Simulation summary

Formula  Symmetry  Method  Calculated minimum vertical gap between the valence and conduction bands [eV]
monoclinic BeSrBa2O4  P21/c  HSE  4.32